Calculated properties

hybrid DFT (HSE06) gives tetragonal TiPtAu2 (P4/mmm, #123) a magnetic moment of 0.45 μB/atom.

r2SCAN+D3(BJ) gives rhombohedral VS2 (R-3m, #166) (+0.8% biaxial strain in the (0001) plane) a magnetic moment of 0.29 μB/atom.

hybrid DFT (HSE06) gives monoclinic Cu2NiSiO4 (P2/m, #10) (+0.8% uniaxial strain along [001]) a magnetic moment of 0.25 μB/atom.

r2SCAN+rVV10 predicts that trigonal Co3Ag2Ru3 (P3m1, #156) (remark: not the ground state) has a magnetic moment of 0.87 μB/atom.

DFT-PBEsol gives tetragonal Mn2OSe (I-42d, #122) (on the lattice of Zn2OSe) a magnetic moment of 2.16 μB/atom.

rev-vdW-DF2 gives MoSTe (C2/m) (on the lattice of HfSTe) a magnetic moment of 0.00 μB/atom.

DFT (LDA) gives tetragonal FePtCu2 (P4mm, #99) (on the lattice of FeNiCu2) a magnetic moment of 0.62 μB/atom.

PBEsol+U+SOC predicts that cubic Nd3SrN (Pm-3m, #221) has a magnetic moment of 2.08 μB/atom.

hybrid DFT (HSE06) predicts that monoclinic VSi2I6 (C2/m, #12) has a magnetic moment of 0.33 μB/atom.

HSE12s predicts that cubic FeRhCoSi (F-43m, #216) has a magnetic moment of 1.50 μB/atom.

DFT-PBEsol gives PdNiCuSi (I-4m2) (on the lattice of PdNiCuGa) a magnetic moment of 0.00 μB/atom.

DFT (r2SCAN) predicts that tetragonal Nb2MoCo (P4/mmm, #123) has a magnetic moment of 0.33 μB/atom.